Simulation summary

compound	space group	system	functional	remark	result
Ni4Cu5Al3	P3m1, no. 156	-	PBEsol	-	cell volume per atom 11.5 Å3/atom
Ba2TiSnO6	P4/mmm, no. 123	+1.5% [001] uniaxial strain, lateral dimensions fixed	HSE06	-	calculated band gap 3.19 eV
Sn5S2SeTe2	R-3m, no. 166	+1.6% biaxial strain parallel to (0001)	PBEsol	-	calculated band gap 0.00 eV
MgW5Se8	F-43m, no. 216	-	PET-OMat-S (machine-learned potential)	without LO-TO splitting	highest phonon wavenumber at q = 0 (without LO–TO splitting) 353 cm^-1
PbZn4S5	I-4m2, no. 119	-	PBE0	-	calculated band gap 2.51 eV
MgBeMn4Se6	P3m1	-	HSE06	-	calculated band gap 1.86 eV
Y2TaP3O	Immm, no. 71	-	LAK	-	calculated band gap 0.00 eV
Fe6Cu3PdNi2	P4/mmm, no. 123	-2.25% equibiaxial strain in (001), other strain components zero	HSE06	-	electronic density of states near the Fermi level (within about 0.4 eV) 0.393 states/eV per atom; spin polarization near the Fermi level -46.00 %; maximum local spin moment 3.179 Bohr magnetons
CaSbAsO6	P312	-	SCAN	-	electron band mass 0.42 m_0
Mn13Fe3	Amm2, no. 38	-1.2% biaxial strain parallel to (100)	PBEsol	doubtful	cell volume per atom 10.4 Å3/atom
C8H8OS2	P-1, no. 2	-	HISS	doubtful: the cell may not be fully relaxed	electron band mass 3.70 m_0
LuScH2Br4	P-62m, no. 189	-	SevenNet-l3i5+D3(BJ) (machine-learned potential)	-	bulk modulus B0 37 GPa